When a Pt interstitial defect (Pt_i) in hexagonal gallium nitride (charge +1, spin 1/2, about C1 symmetry, nucleus: Ga with 4 N at 1.89 to 2.10 Å and 1 Pt at 2.45 Å, 2.45 Å from the atom with the most spin) is calculated with HSE06 hybrid DFT (remark: the isotropic part lacks core polarization), the ⁶⁹Ga principal hyperfine coupling constant (smallest in magnitude) is -93.1 MHz, the ⁶⁹Ga A-tensor eigenvalue of intermediate magnitude is -99.8 MHz and the principal value of A(⁶⁹Ga) with the greatest magnitude is -105 MHz.